DFT results

When tetragonal zirconium oxide (applied [001]–[110] shear of +0.75%) is calculated with GLLB-SC (remark: doubtful), the hole mass (harmonic mean over directions) is 1.732 m_e. When C$_5$H$_{16}$N$_2$O$_{10}$P$_2$ (space group No. 2) (under 0.5 GPa pressure) is calculated with DFT (LDA) (remark: doubtful), the hole mass (harmonic mean over directions) is 7.542 m_e. When CaNiO$_2$ (space group No. 123) is calculated with DFT-r2SCAN, the hole mass (harmonic mean over directions) is 1.628 m_e and the largest spin moment on one atom is 1.616 μB. When AgAlBaF$_6$ (space group No. 149) (under 6 GPa pressure) is calculated with TPSS (remark: doubtful), the hole mass (harmonic mean over directions) is 6.776 m_e. When thallium erbium vanadium oxide (Tl<sub>3</sub>ErV<sub>2</sub>O<sub>8</sub>) (space group P-3m1) is calculated with r2SCAN+SOC (remark: doubtful), the hole mass (harmonic mean over directions) is 1.161 m_e. We ran DFT (LDA) on C$_9$H$_9$ClN$_2$O$_2$ (space group No. 2) ((001) in-plane biaxial strain of +2.4%, no out-of-plane cell relaxation) and found that its hole mass (harmonic mean over directions) is 2.664 m_e. When La3Au3Bi2AsH3 (space group R3) is calculated with DFT-PBEsol, the hole mass (harmonic mean over directions) is 0.188 m_e, the shear modulus (Hill average) is 39.38 GPa, the Young's modulus (Hill average) is 100.8 GPa, the elastic constant C11 is 154.1 GPa and the elastic constant C12 is 58.42 GPa. We ran TPSS on Ge$_3$SeTe$_2$ (space group No. 59) and found that its hole mass (harmonic mean over directions) is 0.161 m_e.